- P at the [1-10]-tilt Σ3 (111) symmetric grain boundary in bcc W, interstitial, 5.75 solute atoms per nm²: r2SCAN (remark: the solute changed the boundary's structure) nearest-neighbour P–W spacing (minimum) 2.33 Å, net atomic charge of the P solute from Bader analysis -1.05 e, normal expansion relative to the clean grain boundary 0.44 Å